formula & symmetry & theory & result \\
\hline
tetragonal MnPt2Zr & P4/mmm & PET-OMat-S (machine-learned potential) & single-crystal elastic constant C44 104.8 GPa; Hill-averaged Poisson ratio 0.248; speed of sound (longitudinal, polycrystalline) 4.115 km s⁻¹; polycrystalline transverse sound velocity 2.382 km s⁻¹; Debye temperature (elastic) 312.2 K \\
tetragonal BiErZr & P4/nmm & PET-OMat-S (machine-learned potential) & single-crystal elastic constant C44 22.43 GPa; Hill-averaged Poisson ratio 0.360 \\
rhombohedral Al4CuIrNi2 & R-3m & PET-OMat-S (machine-learned potential) & single-crystal elastic constant C44 58.54 GPa; Hill-averaged Poisson ratio 0.314; speed of sound (longitudinal, polycrystalline) 5.691 km s⁻¹; polycrystalline transverse sound velocity 2.962 km s⁻¹; Debye temperature (elastic) 421.7 K \\
trigonal F6MnSr & P312 & DFT (PBEsol) & single-crystal elastic constant C44 32.22 GPa; maximum local spin moment 2.693 μ_B; MAE (positive for easy axis) -0.005 meV per atom; MCA energy density (+ easy axis, − easy plane) -0.050 MJ/m³; Hill-averaged Poisson ratio 0.344; speed of sound (longitudinal, polycrystalline) 3.946 km s⁻¹ \\
hexagonal Ir3Nb & P63/mmc & PET-OMAD-S (machine-learned potential) & single-crystal elastic constant C44 147.8 GPa; Hill-averaged Poisson ratio 0.276; speed of sound (longitudinal, polycrystalline) 5.351 km s⁻¹; polycrystalline transverse sound velocity 2.976 km s⁻¹; Debye temperature (elastic) 403.8 K \\
tetragonal Au5MgP & P4/mmm & PET-OMat-S (machine-learned potential) & single-crystal elastic constant C44 12.68 GPa; Hill-averaged Poisson ratio 0.430; speed of sound (longitudinal, polycrystalline) 3.089 km s⁻¹; polycrystalline transverse sound velocity 1.083 km s⁻¹; Debye temperature (elastic) 139.2 K \\
tetragonal CuMnTi4 & P4/mmm & PET-OMat-S (machine-learned potential) & single-crystal elastic constant C44 32.07 GPa; Hill-averaged Poisson ratio 0.367; speed of sound (longitudinal, polycrystalline) 5.550 km s⁻¹; polycrystalline transverse sound velocity 2.545 km s⁻¹; Debye temperature (elastic) 346.5 K \\
rhombohedral AlN7Sc5Y & R3m & SevenNet-l3i5 (machine-learned potential) & single-crystal elastic constant C44 113.9 GPa; Hill-averaged Poisson ratio 0.255; speed of sound (longitudinal, polycrystalline) 8.622 km s⁻¹; polycrystalline transverse sound velocity 4.942 km s⁻¹; Debye temperature (elastic) 723.1 K \\